crystal  system  functional  length of the Si–H bond to the leaving group [Å]  imag. freq. (abs. value) [1/cm]  length of the partially formed Si-O bond [Å]  bond angle between the attacking and departing groups [degrees]
first transition state in the aqueous cleavage of the Si-H bond of Si(SiH3)(OH)2-H (a cluster model of silicon) by water  3 further explicit waters, in pure water, associative path; at this point: Si-O forms and 2 H transfers  B3LYP-D4/C-PCM  1.561  637  1.803  177